Calculated properties

Formula  Symmetry  Theory  Heat of formation [eV per atom]
Ba2Si3Ge  C222  SevenNet-0 (machine-learned potential)  -0.44